Calculated properties

We ran r2SCAN+rVV10 with HSE06 band edges on interstitial H in K2SeBr6 in P4/mnc (in the growth that favours it most) and found that its formation energy with the Fermi level at midgap is 0.96 eV.

When the (110) surface plane of Ba4MnO12Sn3 in No. 229 (top layer half a plane of O, then Ba2MnSnO2, from the bulk band edges) is calculated with HSE06, the ionisation energy is 6.98 eV.

When the (11-1) surface of Cs2NaMnF6 in C2/m (ending in Cs over F, from the bulk band edges) is calculated with r2SCAN+U, the ionisation energy is 4.68 eV.

We ran r2SCAN with HSE06 band edges on Pd-site Tm in Li2O2Pd in No. 71 (remark: further charges may be stable) and found that its zero-phonon line energy E_ZPL for capture of a hole by the defect with charge 0 is 2.11 eV, its E_rel (h⁺ capture at q = 0) is 0.82 eV, its mean phonon energy of the q → q + 1 hole-capture transition with q = 0 is 61 meV, its classical nonradiative hole-trapping barrier (defect charge 0 before capture) is 0.51 eV, its luminescence peak if a centre of charge 0 captures a hole radiatively is 1.29 eV and its spectral width of the emission at T = 300 K (h⁺ capture, initial q = 0) is 0.58 eV.

When the (101) surface plane of Ga2GeSe in No. 122 (top layer half a plane of Ga, then Se) is calculated with r²SCAN, the calculated electronic band gap of the surface is 0.56 eV.

When the (010) surface plane of CdCu2S2Se2Sn in No. 42 (top layer CdSnSe2, then S, from the bulk band edges) is calculated with HSE06, the electron affinity (EA) is 4.78 eV.

When the (001) surface of La3WO7 in P21/m (ending in half a plane of O over O, from the bulk band edges) is calculated with HSE06, the electron affinity (EA) is 2.27 eV.

We ran r2SCAN with HSE06 band edges on a missing Cu atom in AlCu2GaS2Se2 in No. 5 (Wyck. 2a, frac. coords. 0 0 0, most defect-favoring growth limit) and found that its formation energy with the Fermi level at midgap is -0.35 eV.

We ran r²SCAN on a complex of a Ga-on-As antisite and Ga-site In in zinc-blende gallium monoarsenide and found that its binding energy (Ga_As⁺¹ + In_Ga⁰ ⇌ (Ga_As–In_Ga)⁺¹, positive if bound) is 0.10 eV, its binding energy (Ga_As⁰ + In_Ga⁰ ⇌ (Ga_As–In_Ga)⁰, positive if bound) is 0.11 eV, its binding energy (Ga_As⁻¹ + In_Ga⁰ ⇌ (Ga_As–In_Ga)⁻¹, positive if bound) is 0.07 eV and its binding energy (Ga_As⁻² + In_Ga⁰ ⇌ (Ga_As–In_Ga)⁻², positive if bound) is -0.12 eV.

We ran r²SCAN on the (130) surface of YTa2N4 in Cmcm (ending in YN over 2 N) and found that its surface formation energy is 1.44 J/m^2.

When an interstitial Fe atom in α-trisilicon tetranitride is calculated with r2SCAN with HSE06 band edges (remark: further charges may be stable), the zero-phonon transition energy for electron capture by the q = +2 defect is 4.35 eV, the Franck-Condon shift d_FC for capture of an electron by a center of charge +2 is 0.64 eV, the avg. phonon energy (e⁻ capture at q = +2) is 76 meV, the classical barrier for nonradiative electron capture in the +2 charge state is 5.34 eV, the PL peak position for radiative electron capture by the +2 charge state is 3.71 eV and the emission FWHM at 300 K for electron capture in charge state +2 is 0.55 eV.

When a Li-on-Na antisite in Li3NaO4Si in No. 88 (under the most favorable growth conditions for the defect) is calculated with r2SCAN with HSE06 band edges, the formation energy at the VBM for charge state 0 is 0.30 eV.